DFT results

Compound	Case	Method	Result
third transition state in the aqueous cleavage of the B-N bond of B(NH2)2-NHB(NH2)2 (a cluster model of boron nitride) by water	3 further explicit waters, in pure water, associative path; at this point: H transfer	ωB97M-V/SMD//B3LYP-D4	B-N Wiberg bond order (bond to the leaving group) 0.61; IAO atomic charge at the B centre 0.80 e; net atomic charge of the leaving N from IAO population analysis -0.71 e
second intermediate in the aqueous cleavage of the B-N bond of B(NH2)2-NHB(NH2)2 (a cluster model of boron nitride) by acid hydrolysis with H3O⁺	3 further explicit waters, etchant at 1 mol/L, associative path; at this point: adduct	ωB97M-V/SMD//B3LYP-D4	B-N Wiberg bond order (bond to the leaving group) 0.81; IAO atomic charge at the B centre 0.79 e; net atomic charge of the leaving N from IAO population analysis -0.84 e; B–O Wiberg index for the newly created bond 0.85
fourth transition state in the aqueous cleavage of the B-N bond of B(NH2)(OH)-NHB(NH2)2 (a cluster model of boron nitride) by water (helped by H3PO4)	3 further explicit waters, etchant at 1 mol/L, associative path; at this point: B-N breaks	ωB97M-V/SMD//B3LYP-D4	B-N Wiberg bond order (bond to the leaving group) 0.17; IAO atomic charge at the B centre 0.91 e; net atomic charge of the leaving N from IAO population analysis -0.81 e
the second transition state in the aqueous cleavage of the B-N bond of B(NH2)(OH)-NHB(NH2)2 (a cluster model of boron nitride) by HF	3 further explicit waters, etchant at 1 mol/L, associative path; at this point: H transfer	ωB97M-V/SMD//B3LYP-D4	B-N Wiberg bond order (bond to the leaving group) 0.72; IAO atomic charge at the B centre 0.92 e; net atomic charge of the leaving N from IAO population analysis -0.81 e